Simulation summary

Calculations on BrCl (bromine monochloride) (No. 63) with HSE06+BSE yield a binding energy of the lowest direct exciton of 1.635 eV and an energy of the lowest bright exciton of 2.664 eV.

With CHGNet 0.3.0+D3(BJ) (machine-learned potential), we obtain for Mg3Mn3Se4Te2 (No. 156) (under biaxial strain of +3% in the (0001) plane) (remark: not the ground state) an energy relative to the unstrained cell of 4.462 meV/atom and a mean in-plane stress, positive in tension of 0.910 GPa.

With r²SCAN+D3(BJ), we obtain for AgBTe2 (No. 12) a volume of 24.1 Å³/atom.

With r2SCAN, we obtain for AgAlMg2Te4 (No. 121) a lattice constant a of 6.427 Å, a lattice constant c of 12.47 Å, a density of 4.473 g/cm³ and a mean distance to the nearest neighbour of 2.694 Å.

With LDA+SOC, we obtain for F6MoPb (No. 148) a net moment of 0.25 μB/atom.

With MS1, we obtain for fluorite-type PtAl2 (Fm-3m) (-1.2% uniaxial strain along [111]) a density of states within about 0.2 eV of the Fermi level of 0.384 states/eV per atom, a mean Fermi velocity of 10.15 10⁵ m/s, an energy relative to the unstrained cell of 1.129 meV/atom and a uniaxial stress, positive in tension of -1.702 GPa.

Calculations on BaCd4Ga2In2Sr (No. 38) with HSE06 yield a volume of 26.6 Å³/atom.

Calculations on In4SbP3 (Cm) with LDA (remark: doubtful: it includes the strain energy of another functional's geometry) yield an energy of formation of -0.14 eV/atom.